According to DFT (PBEsol), Hf-substituted perovskite BaTiO₃ (5 Hf on Ti sites per 8 formula units) (one quasi-random cell, stress-free, space group Amm2, pseudocubic axes a ≤ b ≤ c) (remark: not checked against measurements; its symmetry isn't settled) has a cell length a of 4.073 Å, a unit-cell edge length b of 4.117 Å, a length of lattice vector c of 4.117 Å, a volume per formula unit of 69.04 Å³, an average cation–anion–cation bond angle between linked octahedra of 176.4 degrees and a max(abs(α − 90°), abs(β − 90°), abs(γ − 90°)) of 0.1 degrees.